Computed values

According to GGA-PBE, rhombohedral InAl3O6 (No. 146) has a lattice constant a of 5.004 Å and a lattice constant c of 13.46 Å. According to GGA-PBEsol, tetragonal MnPtNi6 (No. 123) has a volume of 11 Å³/atom. At the PET-MAD-S 1.6 (machine-learned potential) level, tetragonal NaAgSc2Te3Se (No. 123) shows a volume of 26 Å³/atom. According to DFT-LDA, a nanosheet of rhombohedral BiSbS3 (No. 160) (1-layer slab) (remark: doubtful) has an electron affinity of 5.6 eV.